We ran ωB97M-V/SMD//B3LYP-D4 with no outer waters on [Ca(C₄H₄O₆)(H₂O)₅] (solvent: water) (dodecahedral, singlet, ligand bound by 2 alcohol OH and 1 carboxyl O, protonated at coordinated alcohol O ×2; ligand, in any protonation state: L-tartrate) and found that its WBI(Ca–O_carboxyl) is 0.07, its Wiberg bond order from Ca to the ligand's alcohol OH is 0.04, its Ca–Ow Wiberg bond index (min) is 0.05 and its Ca–H₂O Wiberg bond order (highest value) is 0.06.